## Sb_4/SiO₂(101) (α-cristobalite, 2.4 OSiMe3 nm⁻², 2.4 OH nm⁻²), lowest form found, unreacted with the surface
rev-vdW-DF2 results
remark: the same calculation in r2SCAN+rVV10 missed its lab check; an atom lies within the surface; may include a change of the surface itself; includes the cost of raising sunken adatoms to the surface; includes a change of depth between the clusters
dissociation energy for loss of one atom as an isolated adatom: 3.75 eV

## 4-atom Mg cluster on the bare ZrN(100) surface, lowest form found, unreacted with the surface
r2SCAN+rVV10 results
remark: this method missed its lab check; the program warned about an electronic state
dissociation energy for loss of one atom as an isolated adatom: 0.87 eV